We ran r²SCAN on the (001) facet of MgB₂C₂ in I4/mcm, no. 140 and found that its ionization potential (IP) is 2.96 eV.

When the (21-1) facet of Gd₂ZrO₅ in P2₁/c, no. 14 is calculated with r²SCAN, the ionization potential (IP) is 6.09 eV.

We ran r²SCAN on the (001) surface of Cu2MgGeTe4 in I-42m and found that its ionization potential (IP) is 4.90 eV.

We ran r²SCAN on the (110) surface of LiBC4N4 in P-43m and found that its ionization potential (IP) is 9.59 eV.